First-principles data

crystal, space group, functional, result
SrSn₂N₂, "P3̄m1, no. 164", r2SCAN, formation energy -0.27 eV per atom
cubic zinc indium sulfide, -, r2SCAN, energy release (−ΔE) on reactive uptake of O₂ 3.88 eV per molecule; O₂ mass uptake (step 1) 45.4 %